Calculated properties

When the reaction [C4H9S]* + Hf(MeCp)2Me2 → Me* + [C4H9S]Hf(MeCp)2Me (Hf(MeCp)2Me2 = dimethylbis(methylcyclopentadienyl)hafnium) at a full inhibitor layer of butanethiol (bound by BuSH + OH* → C4H9S* + H2O; 3.3 per nm²) on amorphous HfO2 with 6.7 OH/nm² (1.19 nm² cell) is calculated with r2SCAN+rVV10 (remark: not checked against measurements; an unconfirmed saddle; one patch of a glass that a learned potential made), the transition-state energy (relative to the separated reactants) is 0.58 eV and the activation barrier (from the adsorbed state) is 1.39 eV. When the reaction [C5H7O2]* + Ru(EtCp)2 → EtCp* + [C5H7O2]Ru(EtCp)* (Ru(EtCp)2 = bis(ethylcyclopentadienyl)ruthenium) at a full inhibitor layer of acetylacetone (enol) (bound by Hacac → C5H7O2* + ½ H2; 3.3 per nm²), less one molecule per cell, on bare Mo(110) surface (1.54 nm² cell) is calculated with optB88-vdW//r2SCAN+rVV10 (remark: not checked against measurements; from a constrained structure, not a true saddle; the reference layer relaxed to a lower form), the transition-state energy (relative to the separated reactants) is 4.10 eV and the activation barrier (from the adsorbed state) is 5.08 eV. We ran ωB97M-V//r2SCAN+rVV10 on the reaction O-H* + HfI4 → O-HfI3* + HI at a full inhibitor layer of trimethoxy(propyl)silane (bound by Si(nPr)(OMe)3 + H* → SiC5H13O2* + CH4O; 2.8 per nm²), less one molecule per cell, on amorphous SiO2 with 4.1 OH/nm² (1.45 nm² cell) (remark: not checked against measurements; one patch of a glass that a learned potential made; the slab has a lower form) and found that its transition-state energy (relative to the separated reactants) is -0.92 eV, its activation barrier (from the adsorbed state) is 0.75 eV, its shift of the transition-state energy by the inhibitor (inhibited less uninhibited surface, each at its best site) is -0.09 eV, its reaction energy (from the separated reactants to the adsorbed products) is -1.37 eV and its reaction energy (from the separated reactants to the separated products) is -1.10 eV. When the reaction N-H* + HfCp2Cl2 → N-Hf(C5H5)2Cl* + HCl (HfCp2Cl2 = dichlorobis(cyclopentadienyl)hafnium) on amorphous Si3N4 surface with 4.3 NH2 nm⁻² and 4.3 NH nm⁻² (1.16 nm² cell) is calculated with ωB97M-V//r2SCAN+rVV10 (remark: r2SCAN+rVV10 missed its lab check on barriers; its edge-sharing tetrahedra may be unusually reactive; one patch of a glass that a learned potential made; the slab has a lower form), the transition-state energy (relative to the separated reactants) is -0.04 eV. When the reaction HfI4 → HfI3* + I* at a full inhibitor layer of acetic acid (bound by AcOH → C2H3O2* + ½ H2; 7.6 per nm²), less one molecule per cell, on bare Ru(0001) surface (1.57 nm² cell) is calculated with rev-vdW-DF2//r2SCAN+rVV10 (remark: not checked against measurements; from a constrained structure, not a true saddle; the top may be a constrained point on the way into the layer), the transition-state energy (relative to the separated reactants) is 0.31 eV and the shift of the transition-state energy by the inhibitor (inhibited less uninhibited surface, each at its best site) is 5.24 eV. We ran PBE0-D3(BJ) on r2SCAN+rVV10 geometries on the reaction Si-N + H2O → Si-OH + H-N of one molecule with one Si-N bond in SiN:H (amorphous, H content 20 at.%, model Si44N62H26) (lowest found in a search over such bonds) (remark: barely checked against measurements; the glass is a bond-switching model; probably about 0.2 eV too low, to judge by coupled cluster on molecules; includes a lasting rearrangement of the glass) and found that its transition-state energy (relative to the free gas and the empty glass) is -0.04 eV. When the reaction Ru(tmm)(CO)3 → Ru(tmm)(CO)2* + CO (Ru(tmm)(CO)3 = tricarbonyl(trimethylenemethane)ruthenium) at a full inhibitor layer of acetic acid (bound by AcOH + OH* → C2H3O2* + H2O; 5.4 per nm²), less one molecule per cell, on amorphous Al2O3 with 7.2 OH per nm² (1.11 nm² cell) is calculated with r2SCAN+rVV10 (remark: not checked against measurements; from a constrained structure, not a true saddle; one patch of a glass that a learned potential made; the reference layer relaxed to a lower form; the slab has a lower form), the transition-state energy (relative to the separated reactants) is 2.73 eV, the activation barrier (from the adsorbed state) is 3.30 eV and the shift of the transition-state energy by the inhibitor (inhibited less uninhibited surface, each at its best site) is 1.95 eV. When the reaction O-[C5H13O2Si]* + MoO2Cl2 → O-MoO2Cl* + [C5H13O2Si]Cl at a full inhibitor layer of trimethoxy(propyl)silane (bound by Si(nPr)(OMe)3 + H* → SiC5H13O2* + CH4O; 1.6 per nm²), less one molecule per cell, on amorphous Ta2O5 with 4.7 OH/nm² (1.27 nm² cell) is calculated with ωB97M-V//r2SCAN+rVV10 (remark: not checked against measurements; an unconfirmed saddle; one patch of a glass that a learned potential made; the slab has a lower form), the transition-state energy (relative to the separated reactants) is 0.72 eV and the activation barrier (from the adsorbed state) is 1.92 eV. We ran optB88-vdW//r2SCAN+rVV10 on the reaction RuO4 → RuO3* + O* at a full inhibitor layer of CF3COOH (bound by CF3COOH → C2O2F3* + ½ H2; 6.1 per nm²), less one molecule per cell, on bare Cu(111) (1.48 nm² cell) (remark: not checked against measurements; the inhibitors move aside, over an unknown barrier) and found that its transition-state energy (relative to the separated reactants) is -1.60 eV, its activation barrier (from the adsorbed state) is 1.01 eV, its shift of the transition-state energy by the inhibitor (inhibited less uninhibited surface, each at its best site) is 0.29 eV and its reaction energy (from the separated reactants to the adsorbed products) is -1.97 eV. We ran HSE06-D3(BJ)//r2SCAN+rVV10 on the reaction O-[C6H11]* + MoO2Cl2 → O-MoOCl2(O[C6H11])* at a full inhibitor layer of 3-hexyne (bound by hexyne + H* → C6H11*; 2.7 per nm²), less one molecule per cell, on amorphous TiO2 with 4.1 OH per nm² (1.46 nm² cell) (remark: not checked against measurements; one patch of a glass that a learned potential made) and found that its transition-state energy (relative to the separated reactants) is 0.51 eV, its activation barrier (from the adsorbed state) is 1.54 eV and its reaction energy (from the separated reactants to the adsorbed products) is -1.13 eV. We ran rev-vdW-DF2 on r2SCAN+rVV10 geometries on the reaction Si-N + HF → Si-F + H-N of one molecule with one Si-N bond in silicon-rich amorphous SiN:H containing 13 at.% hydrogen (modeled as Si52N56H16) (at one 1.79 Å bond picked for a low product, with the attacked Si bonded to 3 N and 1 Si, and the leaving N to 3 Si at angles of 111° and 128° to the bond) (remark: barely checked against measurements; the glass is a bond-switching model; probably about 0.2 eV too low, to judge by coupled cluster on molecules; the highest of 2 saddles) and found that its transition-state energy (relative to the free gas and the empty glass) is 0.14 eV and its activation barrier (from the molecule's lowest state beside the bond) is 0.35 eV. We ran rev-vdW-DF2//r2SCAN+rVV10 on the reaction [C2H5O]* + HfCl4 → Cl* + [C2H5O]HfCl3 at a full inhibitor layer of ethanol (bound by EtOH → C2H5O* + H*; 5.1 per nm²) on bare C54-TiSi2(001) (1.57 nm² cell) (remark: not checked against measurements; the slab has a lower form) and found that its transition-state energy (relative to the separated reactants) is 0.54 eV, its activation barrier (from the adsorbed state) is 0.85 eV, its reaction energy (from the separated reactants to the adsorbed products) is 0.51 eV and its reaction energy (from the separated reactants to the separated products) is 0.16 eV. When the reaction Si-F + H2O → Si-OH + HF of one molecule with one Si-F bond in fluorosilicate glass (SiOF) with 7% F (modelled as Si36F8O68) (lowest found in a search over such bonds) is calculated with rev-vdW-DF2 on r2SCAN+rVV10 geometries (remark: barely checked against measurements; the glass is a bond-switching model; probably about 0.2 eV too low, to judge by coupled cluster on molecules), the transition-state energy (relative to the free gas and the empty glass) is 0.62 eV. When the reaction Ru(dmbd)(CO)3 → Ru(dmbd)(CO)2* + CO (Ru(dmbd)(CO)3 = tricarbonyl(2,3-dimethylbutadiene)ruthenium) on Mo native oxide, modeled as a-MoO3 with 4.1 OH/nm² (1.46 nm² cell) is calculated with r2SCAN+rVV10 (remark: this method missed its lab check on barriers; an approximate top, which may be no true saddle; its electronic state is in doubt; one patch of a glass that a learned potential made), the transition-state energy (relative to the separated reactants) is 0.02 eV. We ran RPBE//r2SCAN+rVV10 on the reaction C6H18NSi2* + H2O → SiMe3(NHSiMe3) + OH* at a full inhibitor layer of hexamethyldisilazane (bound by SiMe3(NHSiMe3) → Si2C6H18N* + ½ H2; 2.0 per nm²) on bare W(110) surface (1.48 nm² cell) (remark: r2SCAN+rVV10 missed its lab check on layers' densities and losses; a higher saddle may lie on the way; some of the layer's molecules broke further as it was packed) and found that its transition-state energy (relative to the separated reactants) is -0.15 eV. When the reaction MoCl5 → MoCl4* + Cl* at a full inhibitor layer of trimethoxy(propyl)silane (bound by Si(nPr)(OMe)3 + H* → SiC5H13O2* + CH4O; 2.3 per nm²) on hydroxylated (-111) surface of monoclinic ZrO2, with 4.5 bridging OH groups per nm² (1.33 nm² cell) is calculated with r2SCAN+rVV10 (remark: not checked against measurements; a higher saddle may lie on the way; from a constrained structure, not a true saddle), the transition-state energy (relative to the separated reactants) is 2.24 eV, the activation barrier (from the adsorbed state) is 2.72 eV and the shift of the transition-state energy by the inhibitor (inhibited less uninhibited surface, each at its best site) is 5.17 eV.